- monoclinic MgHgCl$_2$Br$_2$ in Cm, #8: PBE+D3(BJ) mean distance from the Hg site to its 6 nearest neighbours 2.764 Å
- monoclinic Pb$_6$HgZnSe$_8$ in P2/m, #10: DFT (PBE) mean distance from the Hg site to its 6 nearest neighbours 3.146 Å